Calculated properties

Crystal, Space group, System, Theory, C binding energy (one added atom) [eV], Partial atomic volume of a single added C atom [Å³], Change in total magnetic moment of the cell on adding one C atom [Bohr magnetons]
Sr4Bi6O19, I23, interstitial C, DFT (r2SCAN), 3.24, 37.3, 0.00
AlGa6La2, No. 164, C_i, DFT (r2SCAN), -2.03, 8.7, 0.00